bare (111)-oriented copper surface, surface Cu atom (bonded to H and 9 Cu; level with the adsorbate-free surface's top heavy atom; one of 3 alike) beside the adsorbed product of the step NH3 → NH2* + H* (NH3 dissociates at a bond to H), coverage = 1.14/nm2 | r2SCAN ΔSCF on r2SCAN+rVV10 geometries (remark: the product may have lower forms) | core-level Cu 2p3/2 binding energy (from the Fermi level, calibrated to one measured line) 932.69 eV | core-level Cu 2p3/2 binding-energy shift (relative to the substrate's own line) -0.11 eV | initial-state part of the Cu 2p3/2 shift (relative to the substrate's own line) -0.15 eV | final-state (screening) part of the Cu 2p3/2 shift (relative to the substrate's own line) 0.04 eV